Calculated properties

According to TASK, Ag4Al4S5O3 [No. 1] has a m_h* (harmonic average over directions) of 1.040 m_0. At the DFT (PBEsol) level, BaSr2Ca2Te5 [No. 12] shows a m_h* (harmonic average over directions) of 0.329 m_0, a maximum zone-centre phonon frequency ω_max of the modelled cell of 175.5 cm^-1 and an alloy formation enthalpy from the C2/m parent compounds BaCa4Te5 and BaSr4Te5 of 6.688 meV atom⁻¹. At the SCAN+rVV10 level, Cs2InP [No. 38] shows a m_h* (harmonic average over directions) of 1.629 m_0. According to DFT (PBEsol), Cd2HgMgS4 [No. 160] has a m_h* (harmonic average over directions) of 0.275 m_0. At the mBEEF level, GaScInN3 [No. 44] shows a m_h* (harmonic average over directions) of 0.482 m_0. At the r2SCAN meta-GGA level, In3AlP3Sb [No. 160] shows a m_h* (harmonic average over directions) of 0.195 m_0. According to DFT (PBEsol), BeZn5S4Te2 [P3m1] has a m_h* (harmonic average over directions) of 0.308 m_0, a Voigt–Reuss–Hill shear modulus of 33.35 GPa, an isotropic Young's modulus in the Voigt–Reuss–Hill (VRH) scheme of 86.03 GPa, an elastic constant C11 of 115.8 GPa and an elastic constant C12 of 48.33 GPa. At the r²SCAN+SOC level, RbNaBr2 [No. 166] shows a m_h* (harmonic average over directions) of 1.264 m_0. At the DFT (PBEsol) level, Hf3ZrO8 [P-43m] (remark: doubtful) shows a m_h* (harmonic average over directions) of 1.136 m_0. According to HSE06 hybrid DFT, KGe2H3O5 [P1] (remark: doubtful) has a m_h* (harmonic average over directions) of 2.676 m_0. At the r2SCAN meta-GGA level, La2TlO4F [No. 12] (remark: doubtful) shows a m_h* (harmonic average over directions) of 1.809 m_0. At the r2SCAN meta-GGA level, LiBeP [No. 194] shows a m_h* (harmonic average over directions) of 0.453 m_0. At the r²SCAN+rVV10 level, In2Se2S [No. 8] shows a m_h* (harmonic average over directions) of 0.756 m_0. At the r2SCAN meta-GGA level, GeSb4STe6 [No. 164] shows a m_h* (harmonic average over directions) of 0.095 m_0. At the HLE17 level, InSbO3 [No. 160] shows a m_h* (harmonic average over directions) of 2.336 m_0. According to DFT (PBEsol), RbKLaYO4 [P2/m] has a m_h* (harmonic average over directions) of 1.166 m_0, a Voigt–Reuss–Hill shear modulus of 43.97 GPa, an isotropic Young's modulus in the Voigt–Reuss–Hill (VRH) scheme of 111.2 GPa, a maximum zone-centre phonon frequency ω_max of the modelled cell of 477.0 cm^-1, an alloy formation enthalpy from the P2/m parent compounds K2LaYO4 and Rb2LaYO4 of 0.140 meV atom⁻¹ and a Poisson's ratio (Hill) of 0.264. At the WC level, AgCd2AlS4 [No. 121] (remark: doubtful) shows a m_h* (harmonic average over directions) of 1.256 m_0. According to DFT (PBEsol), MgMoO4 [I41/amd] has a m_h* (harmonic average over directions) of 4.036 m_0. At the DFT-LDA level, AuC2N3 [No. 63] (remark: doubtful: it relaxed to a cell whose proportions differ from the given one's by over 8%) shows a m_h* (harmonic average over directions) of 0.509 m_0. At the r²SCAN+rVV10 level, FrMnBr3 [No. 194] (remark: not the ground state; doubtful) shows a m_h* (harmonic average over directions) of 1.156 m_0. According to HLE17, Y6MoO12 [R-3] (remark: doubtful) has a m_h* (harmonic average over directions) of 2.534 m_0. According to WC, CaHgSe2 [No. 166] has a m_h* (harmonic average over directions) of 0.375 m_0. At the r2SCAN meta-GGA level, InGa2Al2N5 [No. 44] shows a m_h* (harmonic average over directions) of 0.580 m_0. At the BEEF-vdW level, K2AlO2F [P-3m1] shows a m_h* (harmonic average over directions) of 5.535 m_0.